Computed values

1. rocksalt common salt [Fm-3m]: r2SCAN+D3 low-frequency dielectric constant 5; vs measured: static permittivity = 5.9 (rocksalt, at 1 kHz)
2. MgO (magnesium monoxide) [Fm-3m]: PBEsol low-frequency dielectric constant 10; vs measured: static permittivity = 9.8 (periclase)
3. BaY₂ZnO₅ [Pnma]: PBEsol low-frequency dielectric constant 21; vs measured: static permittivity = 15.4 (ceramic, microwave frequency)
4. rocksalt muriate of potash: PBE low-frequency dielectric constant 6; vs measured: static permittivity = 4.68 (NaCl structure)